Calculated properties

## K4SnO4 (space group P-1)
r2SCAN results
formation energy: -1.68 eV atom⁻¹

## perovskite calcium metastannate
r2SCAN results
formation energy: -2.50 eV atom⁻¹

## SrSnIr2O6 (space group C2/m)
HSE06 results
formation energy: -1.44 eV atom⁻¹

## Ge3TeSe2 (space group Pnma)
r²SCAN+rVV10 results
formation energy: -0.14 eV atom⁻¹

## Ti2Ni-type Hf2Ni
r2SCAN results
formation energy: -0.29 eV atom⁻¹

## MgZr4N6 (space group P-1)
HSE06 results
formation energy: -1.58 eV atom⁻¹

## Zn4P6N12S (space group I-43m)
r2SCAN results
formation energy: -0.69 eV atom⁻¹

## InS (space group P63/mmc)
r²SCAN+rVV10 results
formation energy: -0.69 eV atom⁻¹
experimental value: InS (Pnnm): formation enthalpy -33.6 kcal/mol (298 K, combustion calorimetry)

## Ruddlesden–Popper SRO327 (space group Ccce)
r2SCAN results
formation energy: -2.23 eV atom⁻¹

## HfTa4WN6 (space group P3)
r2SCAN results
formation energy: -1.23 eV atom⁻¹

## Ag3Au3In (space group Ama2)
r2SCAN results
formation energy: -0.09 eV atom⁻¹

## Y5ZrN4F4 (space group P2/m)
r²SCAN+D4 results
formation energy: -2.83 eV atom⁻¹

## NaNb3O6F3 (space group C2)
r2SCAN results
formation energy: -3.00 eV atom⁻¹

## cubic tin(IV) oxide (space group Pa-3)
HSE06 results
formation energy: -1.57 eV atom⁻¹
experimental value: SnO2 (P42/mnm): formation enthalpy -577.6 kJ/mol (298 K)

## Ba2AuP (space group Fm-3m)
r2SCAN results
formation energy: -1.06 eV atom⁻¹

## BaZrN2 (space group P4/nmm)
r2SCAN results
formation energy: -1.54 eV atom⁻¹

## YTaRu4Sn2 (space group P4/mmm)
r2SCAN results
formation energy: -0.48 eV atom⁻¹

## AlN (aluminium nitride) (space group P63mc)
r2SCAN results
formation energy: -1.05 eV atom⁻¹
experimental value: AlN (hexagonal, P63mc): formation enthalpy -1.648 eV/atom (298 K)

## PdGeO4 (space group P2/m)
r2SCAN results
formation energy: -1.09 eV atom⁻¹

## GdAgTi2O6 (space group Pmc21)
r2SCAN results
formation energy: -3.00 eV atom⁻¹

## CaPb5 (space group Cmmm)
r2SCAN results
formation energy: -0.22 eV atom⁻¹

## FeBeGe (space group I4mm)
PBEsol results
formation energy: -0.18 eV atom⁻¹

## Tl4SnTe2Se (space group I4/mcm)
r²SCAN+rVV10 results
formation energy: -0.34 eV atom⁻¹

## In5Ta5O4(CN2)F20 (space group Cm)
HSE06 results
formation energy: -2.63 eV atom⁻¹

## YTcRu (space group Ima2)
r2SCAN results
formation energy: -0.25 eV atom⁻¹

## TbOs4B4 (space group P42/n)
r²SCAN+rVV10 results
formation energy: -0.42 eV atom⁻¹

## alpha-PbO2-type germanium oxide
r2SCAN results
formation energy: -1.78 eV atom⁻¹
experimental value: GeO2 (phase not stated): formation enthalpy -580 kJ/mol (298 K)

## zinc-blende indium monophosphide (space group F-43m), non-spin-polarized
HSEsol results
formation energy: -0.32 eV atom⁻¹
experimental value: InP (F-43m): formation enthalpy -88.7 kJ/mol (298 K)

## Mg2GaAsN4 (space group I-4)
r2SCAN results
formation energy: -0.64 eV atom⁻¹

## half-Heusler HfIrSb
r²SCAN+rVV10 results
formation energy: -1.03 eV atom⁻¹

## Rb3Au4 (space group Cmcm)
r²SCAN+rVV10 results
formation energy: -0.27 eV atom⁻¹

## BaAlGe3 (space group I4mm)
PBEsol results
formation energy: -0.37 eV atom⁻¹